Simulation summary

When LaScPt2Ge2 in P-3m1 is calculated with WC, the density of states within about 0.2 eV of the Fermi level is 0.385 states/eV per atom.
We ran vdW-DF2 on a hexagonal ScZrIn(101̄0) slab in P6₃/mmc (13.0 Å film) (remark: doubtful: the cells may differ in a second way, such as a distortion that only some of them made, so their differences needn't come from the stated change) and found that its density of states within about 0.2 eV of the Fermi level is 1.456 states/eV per atom.